First-principles data

According to r2SCAN meta-GGA, Ga2N4Sr3 (C2/c, monoclinic) (remark: without LO-TO splitting) has a highest zone-center phonon frequency of 631 cm⁻¹.

At the r2SCAN meta-GGA level, Ga2SSe2 (Cc, monoclinic) (600 K) shows a median free path (heat carriers) of 38 nm, a median speed (heat carriers) of 2.0 km/s and a median lifetime (heat carriers) of 17 ps.

At the r2SCAN meta-GGA level, CuGa3P2Se2 (P-4m2, tetragonal) shows an isochoric specific heat at 298 K of 0.368 J/(g K).

According to r²SCAN+SOC, holes in C10H26O6P2Sn (P-1) has a Seebeck coefficient at 900 K (doping 1e+18 per cm³) of 747 μV/K, a Seebeck coefficient at 900 K (doping 1e+19 per cm³) of 549 μV/K, a Seebeck coefficient at 900 K (doping 1e+20 per cm³) of 350 μV/K and a Seebeck coefficient at 900 K (doping 1e+21 per cm³) of 147 μV/K.